[EAM (force field)] hcp Al(0001) [#194], film thickness 9.4 Å: surface energy = 0.84 J/m2; vs lab value: Al (fcc, Fm-3m): mean surface energy = 1.14 J/m²